Calculated properties

We ran PBEsol on the band of the antisymmetric Si-Cl stretch of Cl bonded to Si (2 modes per cell) at the reacting site after the step SiCl2(g) + Cl* → SiCl3* (at a surface Ge atom next to Si) on Cl-covered Si(001)-2×1 (2.4 nm² cell) (remark: not checked against measurements; the product may have lower forms) and found that its infrared intensity (per cell, field normal to the surface) is 23 km/mol. When the band of the O-H stretch of hydrogen-bonded OH bonded to Si (the higher in wavenumber of 2 such; one mode per cell) at the reacting site before the step O-H* + SiMe3(NMe2) → O-SiMe2(NMe2)* + CH4 on amorphous SiO₂ with a surface OH density of 4.1 nm⁻² (cell area 1.5 nm²) is calculated with r2SCAN+rVV10 (remark: not checked against measurements; one small patch, and a learned potential made the glass), the infrared intensity (per cell, field normal to the surface) is 12 km/mol. When the band of the antisymmetric Si-N stretch of NH bonded to two Si (one mode per cell) at the reacting site after the step N-H* + SiMe3(NMe2) → N-SiMe2(NMe2)* + CH4 on β-Si3N4(0001) with 6.0 NH2 and 6.0 NH per nm² (1.5 nm² cell) is calculated with r2SCAN+rVV10 (remark: not checked against measurements; the product may have lower forms), the infrared intensity (per cell, field normal to the surface) is 130 km/mol.